TiAl₅(100) surface (C2/m), t_film = 11.7 Å by v2-sregTM => calculated bandgap 0.00 eV
RbCuTe₃(001) surface (C2/c), t_film = 3.8 Å by HSE06 => calculated bandgap 1.55 eV
LaPdAuSn2 (P4/nmm) by HSE12 => calculated bandgap 0.00 eV
Ti₃Ni₅(110) surface (P4/mmm), t_film = 8.7 Å by HSE06 => calculated bandgap 0.00 eV
HgZn₂S₂Se(112̄0) surface (R3m), t_film = 3.9 Å by r²SCAN => calculated bandgap 2.63 eV
Ni₃Fe (P4/mmm) by PBEsol => calculated bandgap 0.00 eV
PtZn3 (I4/mmm), (100) surface, 9.3 Å film by v2-sregTM => calculated bandgap 0.00 eV
BaZrPd2Sb2 (P-3m1), (11-20) surface, 9.1 Å film by WC => calculated bandgap 0.00 eV
Ca2SrFeO6 (I4/m) by PBEsol+DMFT => calculated bandgap 0.00 eV
PtAg₈(001) surface (I4/mmm), t_film = 4.0 Å by r²SCAN+SOC => calculated bandgap 0.00 eV
Ca₃PtAl₃Sn₂, (101̄0)-oriented slab, approximately 12 Å thick, indexed in the unit cell of the ordered structure by HSE06 => calculated bandgap 0.00 eV
V₂W(101̄0) surface (P3̄m1), t_film = 7.3 Å by HSE06 => calculated bandgap 0.00 eV
Pt2GeBi (Pbcm) by HSE06 => calculated bandgap 0.00 eV
NbNi₃(0001) surface (R3̄m), t_film = 6.4 Å by HSE12 => calculated bandgap 0.00 eV
Cr₅NiS₈ (P1̄) by PBEsol (remark: not the ground state) => calculated bandgap 0.00 eV
Zr3NiCu2Al3 (P-62m) by HISS => calculated bandgap 0.00 eV